Calculated properties

bimolecular gas-phase exchange TiF4 + Si2H6 → TiHF3 + SiH3SiH2F
functional: ωB97X-D3(BJ)
activation entropy at 298 K and 1 bar (from separated reactants, singlet path): -143.6 J/(mol K)
zero-point contribution to the activation enthalpy (from separated reactants, singlet path): 5.3 kJ/mol

gas-phase abstraction Ir(MeCp)(cod) + OH → Ir(cyclo[CH2CH2CHCHCH2CHCHCH])(MeCp) + H2O, cod: 1,5-cyclooctadiene
functional: ωB97X-D3(BJ)
activation entropy at 298 K and 1 bar (from separated reactants, doublet path): -148.1 J/(mol K)
zero-point contribution to the activation enthalpy (from separated reactants, doublet path): -0.8 kJ/mol

gas-phase reaction Mo(MeCp)(CO)(NO) + SiH3OH → MoH(OSiH3)(MeCp)(CO)(NO), second reactant: a molecular model of a lone silanol, in its smallest model; surface modeled: silica
functional: ωB97X-D3(BJ)
activation entropy at 298 K and 1 bar (from separated reactants, singlet path): -181.7 J/(mol K)
zero-point contribution to the activation enthalpy (from separated reactants, singlet path): -4.9 kJ/mol

gas-phase ligand exchange Ir(MeCp)(cod) + Al(CH3)3 → Ir(CH3)(cod) + Al(MeCp)(CH3)2, cod: 1,5-cyclooctadiene
functional: ωB97X-D3(BJ)
activation entropy at 298 K and 1 bar (from separated reactants, singlet path): -206.3 J/(mol K)
zero-point contribution to the activation enthalpy (from separated reactants, singlet path): 8.2 kJ/mol

gas-phase reaction Ru(C2H5)Cp(CO) + Si(OH)(NH2)3 → RuH(OSi(NH2)3)(C2H5)Cp(CO), second reactant: a molecular model of a silanol on nitride; surface modeled: silicon nitride
functional: ωB97X-D3(BJ)
activation entropy at 298 K and 1 bar (from separated reactants, singlet path): -190.4 J/(mol K)
zero-point contribution to the activation enthalpy (from separated reactants, singlet path): -3.6 kJ/mol

gas-phase abstraction Ru(dmbd)(CO)3 + CH3 → Ru(CH3C(CH2)C(CH2)CH2)(CO)3 + CH4, dmbd: 2,3-dimethylbutadiene
functional: ωB97X-D3(BJ)
activation entropy at 298 K and 1 bar (from separated reactants, doublet path): -140.1 J/(mol K)
zero-point contribution to the activation enthalpy (from separated reactants, doublet path): -2.5 kJ/mol

gas-phase reaction MoOF4 + cyclo[CH2SiH2CH2SiH2] → MoO(CH2SiH2CH2SiH2F)F3, second reactant: a molecular model of a carbosilane ring of two Si; surface modeled: a low-k organosilicate
functional: ωB97X-D3(BJ) (ωB97X-V for some structures)
activation entropy at 298 K and 1 bar (from separated reactants, singlet path): -167.2 J/(mol K)
zero-point contribution to the activation enthalpy (from separated reactants, singlet path): 2.4 kJ/mol

vapor-phase oxidative addition (OA) step PtCl2(CO) + HI → PtHCl2I(CO)
functional: ωB97X-D3(BJ)
activation entropy at 298 K and 1 bar (from separated reactants, singlet path): -145.8 J/(mol K)
zero-point contribution to the activation enthalpy (from separated reactants, singlet path): 2.8 kJ/mol

gas-phase reaction NbCl5 + CH3OH → Nb(CH3O)Cl4 + HCl
functional: ωB97X-D3(BJ)
activation entropy at 298 K and 1 bar (from separated reactants, singlet path): -155.2 J/(mol K)
zero-point contribution to the activation enthalpy (from separated reactants, singlet path): -8.9 kJ/mol

gas-phase reaction between OsO4 and Si2H6 yielding the addition product OsO2(SiH3O)2
functional: ωB97X-D3(BJ)
activation entropy at 298 K and 1 bar (from separated reactants, singlet path): -156.4 J/(mol K)
zero-point contribution to the activation enthalpy (from separated reactants, singlet path): 6.4 kJ/mol

protonolysis reaction NbF5 + (CH3)2NNH2 → Nb(CH3N(CH3)NH)F4 + HF in the gas phase
functional: ωB97X-D3(BJ)
activation entropy at 298 K and 1 bar (from separated reactants, singlet path): -182.8 J/(mol K)
zero-point contribution to the activation enthalpy (from separated reactants, singlet path): -5.1 kJ/mol

reaction of AlH(CH3)2 with SiH2Cl2 to form AlH(SiHCl2)(CH3) and CH4 in the gas phase
functional: ωB97X-D3(BJ)
activation entropy at 298 K and 1 bar (from separated reactants, singlet path): -161.1 J/(mol K)
zero-point contribution to the activation enthalpy (from separated reactants, singlet path): 1.9 kJ/mol

the gas-phase protolysis GaF3 + HCl → GaClF2 + HF
functional: ωB97X-D3(BJ)
activation entropy at 298 K and 1 bar (from separated reactants, singlet path): -134.8 J/(mol K)
zero-point contribution to the activation enthalpy (from separated reactants, singlet path): 1.5 kJ/mol

gas-phase protolysis IrCp(CO)2 + N2H4 → Ir(NH2NH)(CO)2 + CpH
functional: ωB97X-D3(BJ)
activation entropy at 298 K and 1 bar (from separated reactants, singlet path): -163.8 J/(mol K)
zero-point contribution to the activation enthalpy (from separated reactants, singlet path): -5.9 kJ/mol

gas-phase reaction MoOF4 + Si(OOH)(OSiH3)3 → Mo(OOSi(OSiH3)3)(OH)F4, second reactant: a molecular model of a hydroperoxide; surface modeled: silica
functional: ωB97X-D3(BJ)
remark: another of the model's groups binds in the highest saddle, which may lie too low
activation entropy at 298 K and 1 bar (from separated reactants, singlet path): -209.4 J/(mol K)
zero-point contribution to the activation enthalpy (from separated reactants, singlet path): -4.4 kJ/mol

the gas-phase reaction CoCp(CO) + SiH3OH → CoH(OSiH3)Cp(CO), second reactant: a molecular model of a lone silanol, in its smallest model; surface modeled: silica
functional: ωB97X-D3(BJ)
activation entropy at 298 K and 1 bar (from separated reactants, triplet path): -159.1 J/(mol K)
zero-point contribution to the activation enthalpy (from separated reactants, triplet path): -9.2 kJ/mol

gas-phase reaction Hf(CH3)2Cp2 + Si(OH)2(OSiH3)2 → Hf(OSi(OH)(OSiH3)2)(CH3)2Cp + CpH, second reactant: a molecular model of a geminal silanol; surface modeled: silica
functional: ωB97X-D3(BJ)
activation entropy at 298 K and 1 bar (from separated reactants, singlet path): -216.0 J/(mol K)
zero-point contribution to the activation enthalpy (from separated reactants, singlet path): -10.4 kJ/mol

the gas-phase abstraction Ga(CH3)3 + Cl → Ga(CH2)(CH3)2 + HCl
functional: ωB97X-D3(BJ)
activation entropy at 298 K and 1 bar (from separated reactants, doublet path): -122.5 J/(mol K)
zero-point contribution to the activation enthalpy (from separated reactants, doublet path): -13.9 kJ/mol

bimolecular gas-phase exchange PtCl2(CO)2 + Zn(C2H5)2 → Pt(C2H5)Cl(CO)2 + Zn(C2H5)Cl
functional: ωB97X-D3(BJ)
activation entropy at 298 K and 1 bar (from separated reactants, singlet path): -188.9 J/(mol K)
zero-point contribution to the activation enthalpy (from separated reactants, singlet path): 1.1 kJ/mol

gas-phase reaction Hf(CH3O)(MeCp)2(CH3) + Si(NH2)4 → Hf(CH3O)(MeCp)2(NH2) + Si(CH3)(NH2)3, second reactant: a molecular model of an amino group; surface modeled: silicon nitride
functional: ωB97X-D3(BJ)
remark: another of the model's groups binds in the highest saddle, which may lie too low
activation entropy at 298 K and 1 bar (from separated reactants, singlet path): -215.0 J/(mol K)
zero-point contribution to the activation enthalpy (from separated reactants, singlet path): 13.9 kJ/mol

gas-phase reaction Si(CH3)3(NHSi(CH3)3) + Si(CH3)(OSiH3)3 → Si(CH3)4 + Si(CH3)3(NHSi(OSiH3)3), second reactant: a molecular model of a methyl; surface modeled: a low-k organosilicate
functional: ωB97X-D3(BJ)
activation entropy at 298 K and 1 bar (from separated reactants, singlet path): -270.0 J/(mol K)
zero-point contribution to the activation enthalpy (from separated reactants, singlet path): 16.7 kJ/mol

gas-phase reaction Ru(cyclo[CHCHCHCHN])(EtCp) + Si(OH)4 → Ru(cyclo[CHCHCHCHN])(OSi(OH)3) + EtCpH, second reactant: a molecular model of a silanol, in a model with no Si-H; surface modeled: silica; EtCpH: 1-ethylcyclopentadiene
functional: ωB97X-D3(BJ)
activation entropy at 298 K and 1 bar (from separated reactants, singlet path): -187.9 J/(mol K)
zero-point contribution to the activation enthalpy (from separated reactants, singlet path): -8.7 kJ/mol

the gas-phase oxidative addition Ir(acac) + NH3 → IrH(acac)(NH2), acac: acetylacetonate
functional: ωB97X-D3(BJ)
activation entropy at 298 K and 1 bar (from separated reactants, singlet path): -140.8 J/(mol K)
zero-point contribution to the activation enthalpy (from separated reactants, singlet path): -4.3 kJ/mol

gas-phase reaction Ru(C2H5)Cp(CO) + cyclo[NHSiH2NHSiH2] → RuH(cyclo[NSiH2NHSiH2])(C2H5)Cp(CO), second reactant: a molecular model of a silazane ring of two Si; surface modeled: silicon nitride
functional: ωB97X-D3(BJ)
remark: a structure keeps a stray imaginary mode
activation entropy at 298 K and 1 bar (from separated reactants, singlet path): -175.8 J/(mol K)
zero-point contribution to the activation enthalpy (from separated reactants, singlet path): -2.3 kJ/mol